Crystal  System  Method  Remark  Activation barrier (from the adsorbed state) [eV]  Transition-state energy (relative to the separated reactants) [eV]  Reverse barrier (from the adsorbed products) [eV]  Overall barrier (largest rise from any state to a later one, desorption included) [eV]
F-covered Ge(001)-2×1  reaction H2(g) + F* → H* + HF(g) (exchange with a surface group; the two bonds swap partners) at a surface Ge atom, surface cell area 2.56 nm²  ωB97M-V//r2SCAN+rVV10 with a CCSD(T) cluster correction  not checked against measurements  1.79  1.67  2.25  1.79